Calculated properties

We ran ωB97X-D3(BJ) on gaseous TeBr4⁻ (doublet, anion of: tellurium tetrabromide) and found that its Te-Br distance (center to ligand) is 2.625 Å, its smallest Br-Te-Br angle is 88 degrees and its largest Br-Te-Br angle is 162 degrees.